Calculated properties

[transition-state theory on PBEsol] isolated Mo adatom on one Rh layer pseudomorphic with Cu(111) (remark: not checked against measurements; the added element's arrangement is assumed; the prefactor is assumed, and may be tenfold off): adatom hop rate per path along the easy diffusion direction at 25 °C = 5.3e+07 s⁻¹, adatom hop rate per path along the easy diffusion direction at 100 °C = 6.9e+08 s⁻¹, adatom hop rate per path along the easy diffusion direction at 250 °C = 1.4e+10 s⁻¹, adatom hop rate per path along the easy diffusion direction at 400 °C = 8e+10 s⁻¹
[LAK on r2SCAN geometries] In-Ga-Zn oxide (amorphous, 3:1:1 metal atomic ratio), O atom (bonded to 3 In; 2.73 Å from the defect) at an O vacancy holding one H (charge -1; as H on metal; the missing O was bonded to 2 In and 2 Zn; nearest metals Ga at 1.6 Å, In at 1.6 Å, Zn at 2.1 Å, Ga at 3.2 Å and Zn at 3.4 Å) (remark: such values missed their lab check; a learned potential made the glass; it may ionize in a larger cell; metals trap two of the electrons, and in HSE06 such forms are almost never as stable as charge +1): ¹⁷O quadrupole coupling C_Q (eQV_zz/h) = 5.61 MHz
[TASK on r2SCAN geometries] InGaZnO4 (R3m) with Sn on 25% of the Ga sites (3.1×10²¹ cm⁻³), crystal with Ga and Zn in separate layers, periodic array of neutral dopants, at the undoped r2SCAN lattice, no spin-orbit coupling (remark: not checked against measurements): v_doped/v_undoped (band velocity at the Fermi surface, supercell folding corrected) = 0.95, Bloch spectral weight of the unfolded band at the Fermi level E_F = 75 %, Sn band character at E_F = 18 %, percentage contribution of the replaced atom to the undoped band at the Fermi level = 4.8 %
[rev-vdW-DF2] H₂O(ads) → OH(ads) + H(ads) on Mo(110) at a F precoverage of 10.7 nm⁻², A = 1.12 nm² (remark: the layer has a lower arrangement that the search missed; the barrier may be too high, as the path starts above the reactants' lowest state): O–H distance in the transition state, breaking bond = 1.22 Å, rigid-slab imaginary frequency at the first-order saddle point, given as a positive number = 1334 cm-1, transition-state net Bader charge of the adsorbate = -0.28 e, change in forward activation energy on including zero-point energy = -0.21 eV
[HSE06 on r2SCAN+rVV10 geometries] antipolar orthorhombic (Pbca) HfO2 with Ba on 3.12% of the cation sites and compensating vacancies on 1.56% of the O sites, clamped to the polar phase's (001) plane at 0% biaxial strain, in its own lowest orientation, one quasi-random Hf31BaO63 cell (remark: not checked against measurements): calculated VBM–CBM gap (counting any defect levels) = 5.82 eV
[rev-vdW-DF2//r2SCAN+rVV10] SiMe3(NMe2) adsorbed on α-cristobalite SiO2(101) with 4.9 single silanols per nm², 0.61 intact molecules per nm² (remark: the same calculation in r2SCAN+rVV10 missed its lab check): adsorbate binding energy E_b (more negative = stronger binding) = -0.97 eV
[ωB97M-V/SMD//B3LYP-D4 with 12 explicit outer waters plus a DLPNO-CCSD(T) correction found without them] aqueous complexation reaction [Zn(H₂O)₆]2+ + C₂H₃N = [Zn(C₂H₃N)(H₂O)₅]2+ + H₂O, ligand, in any protonation state: acetonitrile (remark: the same calculation in ωB97M-V/SMD missed its lab check; the method's mean absolute error on like measurements is 2.3 log units): log K for binding at 25 °C = 0.7
[HSE06 ΔSCF on r2SCAN geometries] amorphous In-Zn mixed oxide with a molar In-to-Zn ratio of 1:3, O atom (neighbours Zn at 1.97 Å (which has 4 O), Zn at 2.00 Å (4 O), In at 2.08 Å (5 O), In at 2.37 Å (5 O); 2.54 Å from the defect) at an O vacancy holding two H (charge 0; as two H on metals; the missing O was bonded to 3 In and 1 Zn; nearest metals In at 2.1 Å, Zn at 2.1 Å, In at 2.2 Å, In at 2.6 Å and Zn at 2.9 Å) (remark: not checked against measurements; a learned potential made the glass): O 1s BE shift vs. mean O BE of the defect-free film = 0.04 eV
[rev-vdW-DF2//r2SCAN+rVV10] unmodified α-Al₂O₃(0001) surface, reaction Al* + WF6(g) → [1 W in Al's place, with 3 F adsorbed]* + AlF3(g) at a top Al atom (originally bonded to 3 O), cell area 1.37 nm² (remark: not checked against measurements; the new atom lies far from the old one's site): energy of reaction for the conversion = -3.75 eV
[LAK on r2SCAN geometries] amorphous InGaZnO4 (cooled at 270 K/ps), Zn atom (bonded to 5 O at 1.98 to 2.33 Å), defect-free, quenched sample 6 (remark: such values missed their lab check; a learned potential made the glass): ⁶⁷Zn NQCC (C_Q) = 34.3 MHz
[PBEsol on rescaled r2SCAN geometries] TiN in Fm-3m, interstitial I, most stable site, I takes a site of N and pushes that atom out, I next to 6 Ti and 13 N, host N displaced off the lattice sites, I taken from I2 gas (remark: not checked against measurements; the small cell strains the interstitial, raising its energy): energy of solution ΔE_sol (ZPE not included) = 14.22 eV, dissolution energy with r2SCAN zero-point correction = 14.26 eV
[transition-state theory on r2SCAN+rVV10] pristine W(110), reaction MoOF4 → MoOF3* + F* at a full inhibitor layer of acetic acid (bound by AcOH → C2H3O2* + ½ H2; 7.4 per nm²), A = 1.48 nm², P = 10 Pa (remark: not checked against measurements; an unconfirmed saddle; each molecule is taken to wait as the bound ion; its electronic state is in doubt; the inhibitors move aside, over an unknown barrier; the top may be a constrained point on the way into the layer; with estimated vibrations): log10(k_−1/s⁻¹) for the reverse step at 400 °C = 2.2
[PBE0-D3(BJ)//ωB97X-D3(BJ)] Cl atom elimination from VCl₃I upon gas-phase electron capture to leave the VCl₂I⁻ anion (remark: not checked against measurements): thermochemical threshold at 0 K = 0.01 eV
[r2SCAN ΔSCF on r2SCAN+rVV10 geometries] clean AlN(101̄0) surface, F atom (bonded to Al of the surface; F-surface Al 1.67 Å; one of 2 alike) of reacted NF3 (split into N (on N) and 3 × F (on Al)), θ = 1.08 nm⁻² (remark: not checked against measurements; other products may be lower): F 1s binding energy shift relative to F bonded to N in gas-phase NF₃ = -5.82 eV, F 1s CLS in the initial-state approximation, relative to F bonded to N in isolated NF₃ molecules = -4.70 eV, final-state component ΔE_final of the F 1s shift from F bonded to N in NF₃ gas = -1.12 eV
[r2SCAN+rVV10//rev-vdW-DF2] (CH₃)₃CN on Si-terminated Mo₅Si₃(110) (remark: the same calculation in rev-vdW-DF2 missed its lab check): E_f [CH₄(g)/NH₃(g)/H₂(g) reference] = 1.79 eV
[ωB97M(2)//PBE0-D3(BJ)] gas-phase reaction BBr3 + HF → BFBr2 + HBr: heat of reaction at 298 K (ΔH, negative if exothermic) = -66.1 kJ/mol